* bare NiSi(010), in the setting Pnma, whose b is the shortest axis, Br atom (bonded to Si; one of 3 alike) of intact adsorbed SiBr4, coverage 0.89 per nm²: r2SCAN on r2SCAN+rVV10 geometries (remark: the thin slab distorts; the surface is metastable, as it has a lower form; at best metastable, as a reacted form is lower; a charge-transfer final state, so the main line may lie higher) Bader charge of Br with the core hole (hole charge included) -0.06 e, adsorbate Bader electron gain in the core-hole state (overstates charge transfer) 0.84